{"formula": "Ge(110) surface with H termination", "case": "reaction Si3H8(g) + H* → Si2H5* + SiH4(g) (exchange with a surface group; the molecule's Si atom gives one of its own H atoms to the leaving group, and takes the surface's) at a surface Ge atom, 1.36 nm² cell", "xc": "transition-state theory on RPBE//r2SCAN+rVV10", "remark": "not checked against measurements", "log rate (base 10, s⁻¹ per free site) with the gas at 1 Torr as the initial state, at 300 °C": -16.8, "log rate (base 10, s⁻¹ per free site) with the gas at 1 Torr as the initial state, at 400 °C": -14.1, "log rate (base 10, s⁻¹ per free site) with the gas at 1 Torr as the initial state, at 500 °C": -12.1}
{"formula": "YIrSi₃", "sg": "I4mm", "case": "r2SCAN structure", "xc": "PBEsol + Boltzmann transport with a constant mean free path", "remark": "not checked against measurements", "transverse orbital magnetoresistance Δρ/ρ at Bλ = 100 T nm (averaged over three axes) [%]": 1.0, "transverse orbital magnetoresistance Δρ/ρ at Bλ = 1000 T nm (averaged over three axes) [%]": 30, "relative resistivity change from orbital motion in a longitudinal magnetic field, averaged over three axes at Bℓ = 100 T nm [%]": 0.34, "relative resistivity change from orbital motion in a longitudinal magnetic field, averaged over three axes at Bℓ = 1000 T nm [%]": 10}
{"formula": "rutile TiO₂ codoped with 1 Zn_Ti and 1 W_Ti per 8 f.u.", "case": "lowest arrangement found, stress-free, space group P1, the ideal rutile cell's axes a ≤ b", "xc": "DFT (PBEsol)", "remark": "the same calculation in PBEsol on the r2SCAN+rVV10 structure missed its lab check; functionals give different space groups", "ε∞,aa": 6.86, "high-frequency dielectric constant along b": 6.85, "optical-frequency dielectric constant for E ∥ c": 7.36}
{"formula": "OSG (SiCOH) with two methyl groups per three Si atoms (modeled as Si₂₇C₁₈O₄₅H₅₄)", "case": "reaction Si-CH3 + H2S → Si-SH + CH4 of one molecule with one Si-CH3 bond, at one 1.84 Å bond picked for a low product, with the attacked Si bonded to 3 O and 1 C, and the leaving C to 3 H and 1 Si at angles of 110°, 111° and 111° to the bond", "xc": "rev-vdW-DF2 on r2SCAN+rVV10 geometries", "remark": "barely checked against measurements; the glass is a bond-switching model; probably about 0.2 eV too low, to judge by coupled cluster on molecules", "ETS (vs. free gas + empty glass) [eV]": 2.53, "reaction barrier measured from the molecule's most stable state beside the bond [eV]": 2.86}